crystal  space group  theory  single-crystal elastic constant C13 [GPa]  single-crystal elastic constant C33 [GPa]  single-crystal elastic constant C44 [GPa]  Drude plasma energy ħω_p averaged over directions [eV]  ω_p (basal plane) [eV]  ω_p ∥ c [eV]
Sc-Cu-Ag compound ScCuAg  I4mm  DFT-PBEsol  82.88  183.3  54.03  4.472  4.658  4.075